{"formula": "LaPrBr5", "sg": "P21/m", "xc": "HSE06", "remark": "4f levels left out", "theoretical bandgap [eV]": 0.95}
{"formula": "Ca2Ir3O9", "sg": "Im-3", "xc": "HSE06", "theoretical bandgap [eV]": 0.00}
{"formula": "skutterudite rhodium triantimonide", "xc": "r2SCAN", "theoretical bandgap [eV]": 0.00}
{"formula": "(NH4)2NaVF6", "sg": "C2/m", "xc": "HSE06", "theoretical bandgap [eV]": 3.61}
{"formula": "C12H12CdN10O2", "sg": "P21/c", "xc": "HSE06", "theoretical bandgap [eV]": 4.37}
{"formula": "Li4CeO4", "sg": "Cmcm", "xc": "HSE06", "theoretical bandgap [eV]": 3.70}
{"formula": "YPtAsO", "sg": "P4/nmm", "xc": "HSE06", "theoretical bandgap [eV]": 0.00}
{"formula": "CoVSe4", "sg": "Cm", "xc": "HSE06", "theoretical bandgap [eV]": 0.00}